{"compound": "Mn2Al5", "space_group": "Cmcm", "system": "(010) surface, slab: large", "method": "r²SCAN", "r²SCAN adsorption energy of NH [eV]": -0.35, "r²SCAN adsorption energy of NH2 [eV]": -0.97, "E_ads(NH) − E_ads(NH2) (r2SCAN) [eV]": 0.63}